Calculated properties

formula; symmetry; case; method; remark; result
UScS3; Cmcm; -; DFT-PBEsol; -; "density of states within about 0.4 eV of the Fermi level 1.307 states/eV per atom; spin polarisation near the Fermi level 81.81 %; largest spin moment on one atom 2.027 μB"
W2TiMoTe8; P3m1, #156; Te-site Sb (site 8 of 8), on 1 of 24 sublattice sites; DFT-r2SCAN; -; density of states within about 0.4 eV of the Fermi level 0.318 states/eV per atom
TiNb3CN3; Pm-3m, #221; -; r²SCAN+SOC; -; density of states within about 0.4 eV of the Fermi level 0.452 states/eV per atom
Ir3Zn; I4/mmm, #139; -; optB88-vdW; -; density of states within about 0.4 eV of the Fermi level 0.618 states/eV per atom
Pt4SSe4Te3; Pm; neutral Pt vacancy (site 3 of 4), 24-atom cell; MVS; -; density of states within about 0.4 eV of the Fermi level 0.245 states/eV per atom
Be12Au; I4/mmm, #139; -; v2-sregTM; -; density of states within about 0.4 eV of the Fermi level 0.238 states/eV per atom
HfCoPtIn; R3m, #160; neutral In monovacancy, simulation box of 32 atoms; DFT-PBEsol; -; "density of states within about 0.4 eV of the Fermi level 0.676 states/eV per atom; spin polarisation near the Fermi level -2.85 %; net spin moment of the cell 0.959 μB; largest spin moment on one atom 1.165 μB"
Mg2RuIn; P6_3/mmc, #194; In-site Cd, on 1 of 8 sublattice sites; DFT-PBEsol; -; density of states within about 0.4 eV of the Fermi level 0.529 states/eV per atom
Ti2S3; P-31c; neutral Ti interstitial, 40-atom cell; GFN1-xTB (tight binding); -; density of states within about 0.4 eV of the Fermi level 2.734 states/eV per atom
Pb2TiNbO6; Fm-3m, #225; Pb-site Al, on 1 of 8 sublattice sites; SCAN+rVV10; -; density of states within about 0.4 eV of the Fermi level 0.214 states/eV per atom
2H-TaSe2; P63/mmc; C substituting for Se, 1 in 16; DFT-r2SCAN; doubtful: the cells may differ in a second way, such as a distortion that only some of them made, so their differences needn't come from the stated change; density of states within about 0.4 eV of the Fermi level 0.455 states/eV per atom
Ti5Nb3CN7; Cm, #8; Ti-site Zr (site 3 of 4), on 1 of 10 sublattice sites; DFT-PBEsol; -; density of states within about 0.4 eV of the Fermi level 0.394 states/eV per atom
SrIr2B2; Fddd, #70; B-site Al, on 1 of 12 sublattice sites; rev-vdW-DF2; -; density of states within about 0.4 eV of the Fermi level 0.208 states/eV per atom
MgHfPt2Bi2; I-42d, #122; -; DFT-PBEsol; -; "density of states within about 0.4 eV of the Fermi level 0.143 states/eV per atom; shear modulus (Hill average) 40.28 GPa; Young's modulus (Hill average) 107.5 GPa; elastic constant C11 158.0 GPa; elastic constant C12 83.87 GPa; elastic constant C13 81.62 GPa"
MoW2Mn6Si3; C2/m, #12; -; DFT-r2SCAN; -; "density of states within about 0.4 eV of the Fermi level 0.454 states/eV per atom; shear modulus (Hill average) 156.2 GPa; Young's modulus (Hill average) 396.6 GPa; energy of mixing from WMn2Si and MoMn2Si in the P4/mmm structure 0.340 meV/atom; Poisson's ratio (Hill average) 0.270; longitudinal speed of sound in a polycrystal 6.969 km/s"
ScPt2Si2; P4/nmm, #129; Sc-site Ta, on 1 of 8 sublattice sites; DFT-HSE06; -; density of states within about 0.4 eV of the Fermi level 0.294 states/eV per atom
RuSn2; I4/mcm; W substituting for Sn, 25% W; HSEsol+SOC; -; density of states within about 0.4 eV of the Fermi level 0.414 states/eV per atom
MgY3C; Pm-3m, #221; -; DFT (LDA); -; density of states within about 0.4 eV of the Fermi level 1.018 states/eV per atom
NbCoAl; Pnma, #62; -; DFT-PBEsol; -; "density of states within about 0.4 eV of the Fermi level 0.758 states/eV per atom; shear modulus (Hill average) 37.36 GPa; Young's modulus (Hill average) 104.6 GPa; Poisson's ratio (Hill average) 0.401; longitudinal speed of sound in a polycrystal 5.672 km/s; transverse speed of sound in a polycrystal 2.311 km/s"
Hf2Pt2Se5Te3; Pm, #6; Se-site As (site 3 of 5), on 1 of 10 sublattice sites; r²SCAN+D3(BJ); -; density of states within about 0.4 eV of the Fermi level 0.205 states/eV per atom
Zr2MoRh; Fm-3m, #225; neutral Mo on the Rh site, simulation box of 32 atoms; DFT-r2SCAN; doubtful; density of states within about 0.4 eV of the Fermi level 0.831 states/eV per atom
MnPd5Bi; P4/mmm, #123; neutral Pd monovacancy (12-fold site), simulation box of 28 atoms; DFT-PBEsol; -; "density of states within about 0.4 eV of the Fermi level 0.503 states/eV per atom; spin polarisation near the Fermi level 19.20 %; net spin moment of the cell 17.75 μB; largest spin moment on one atom 3.959 μB"
YZr3C2S2; P3m1, #156; C-site P (next to 6 Zr), on 1 of 8 sublattice sites; N12; -; density of states within about 0.4 eV of the Fermi level 0.306 states/eV per atom
RuCo3CuAl3; P4mm, #99; neutral Al monovacancy (next to 9 Al, 1 Co and 4 Ru), simulation box of 32 atoms; DFT-PBEsol; -; "density of states within about 0.4 eV of the Fermi level 0.857 states/eV per atom; spin polarisation near the Fermi level -37.80 %; net spin moment of the cell 12.3 μB; largest spin moment on one atom 1.677 μB"